DFT results

According to SevenNet-l3i5 (machine-learned potential), BeZn₃Te₄ (space group P4̄m2, no. 115) has an average volume per atom of 28 Å^3/atom.
According to DFT-r2SCAN, Ag₇Sn (space group Fm3̄m, no. 225) ((111) plane strained biaxially by +1%) has an average volume per atom of 18 Å^3/atom.
At the DFT-PBEsol level, SrNiRuGe₂ (space group I4̄m2, no. 119) ((001) plane strained biaxially by -1.5%) shows an average volume per atom of 18 Å^3/atom.
At the PET-MAD-S 1.6 (machine-learned potential) level, Ga3AlAsSbP2 (space group Pmm2) shows an average volume per atom of 23 Å^3/atom.
According to PET-OMat-S (machine-learned potential), Ti₃Zn₂Al (space group P4/mmm, no. 123) has an average volume per atom of 16 Å^3/atom.
According to DFT-PBEsol, KAgZrF6 (space group P312) (at 10 GPa) has an average volume per atom of 14 Å^3/atom.
At the SevenNet-0 (machine-learned potential) level, ScTiO (space group P4/nmm, no. 129) shows an average volume per atom of 14 Å^3/atom.
According to MACE-MPA-0 (machine-learned potential), Zn₂Ga₂O₅ (space group R3m, no. 160) ((101̄0) plane strained biaxially by -3%) has an average volume per atom of 11 Å^3/atom.